DFT results

monoclinic cadmium tin bismuth antimonide (Cd2Sn2Bi3Sb) (No. 5) by PET-MAD-S 1.6 (machine-learned potential) -> E_form 0.01 eV/atom
rhombohedral Al2 As4 In5 N3 (No. 160), Mg_In defect (site 5 of 5), site fraction 1/15 by DFT-PBEsol -> average DOS within approximately ±0.4 eV of the Fermi level 0.100 states/eV per atom
Ta8Ni3Pt (P422) by DFT-r2SCAN -> density 15.74 g/cm3, mean distance to the closest neighbouring atom 2.556 Å, lattice parameter a 6.250 Å, c-axis length 4.911 Å, mean interatomic distance between nickel and its 10 nearest neighbouring atoms 2.603 Å, mean interatomic distance between platinum and its 10 nearest neighbouring atoms 2.656 Å
monoclinic intermetallic Ni3Cu4(001) surface (No. 12), d_slab = 15.6 Å by DFT-r2SCAN -> work function Φ 4.38 eV
hexagonal Al6 Au1 Cu1 La6 Si4 (No. 189) by PET-OMat-S (machine-learned potential) -> Debye temperature from elastic wave velocities 301.8 K
magnetite (ferrosoferric oxide) (No. 227), Si_O defect, dopant: Si, 12.5% by r²SCAN+rVV10 (remark: doubtful: the run may have ended in a false, metastable or unconverged electronic or spin state) -> average DOS within approximately ±0.4 eV of the Fermi level 0.674 states/eV per atom, near-E_F spin polarization -56.45 %, total spin moment m_s of the cell 23.93 Bohr magnetons, maximum site-projected spin moment 3.823 Bohr magnetons
monoclinic intermetallic La8PdSn2 (No. 12) by PET-OMat-S (machine-learned potential) -> volume 32.4 Å³ per atom
hexagonal intermetallic Sc3Pt2Sn3(10-10) surface (No. 189), d_slab = 19.3 Å by DFT-HSE06 -> calculated energy band gap 0.00 eV
tetragonal intermetallic Ni2MnGa(100) surface (No. 139), d_slab = 3.7 Å by PBEsol+DMFT -> maximum PM-phase persistent d-shell moment 3.913 Bohr magnetons, maximum short-time (τ = 0) d-shell moment 3.996 Bohr magnetons
orthorhombic niobium vanadium carbide (NbV2C) (No. 63), (010) surface plane, d_slab = 8.8 Å by DFT-HSE06 -> work function Φ 3.90 eV
Sc3Pd2 (P4/mmm), (110) surface, 9.2 Å film by DFT-PBEsol -> surface formation energy 1.24 J/m^2
tetragonal scandium platinum silicide (ScPt2Si2) (No. 129), (100) surface plane, d_slab = 9.7 Å by DFT-r2SCAN -> average DOS within approximately ±0.2 eV of the Fermi level 0.549 states/eV per atom
InBi (indium monobismuthide), (010)-oriented film, thickness: approx. 8 Å, indexing: ordered cell by WC -> work function Φ 4.27 eV
tetragonal yttrium rhodium silicide (Y2RhSi2) (No. 127), (100) surface plane, d_slab = 9.7 Å by DFT-r2SCAN -> work function Φ 3.38 eV
rhombohedral CdS (cadmium(II) sulfide) (No. 160), (11-20) surface plane, d_slab = 6.2 Å by DFT-r2SCAN -> electron affinity (EA) 3.91 eV [measured: CdS (P63mc): electron affinity = 4.5 eV (n-type)]
tetragonal In4 Sb1 Te3 (No. 139), Se_Te defect (site 2 of 2), site fraction 1/12 by OFR2 (remark: doubtful: it includes the strain energy of another functional's geometry) -> substitution energy E_sub -0.32 eV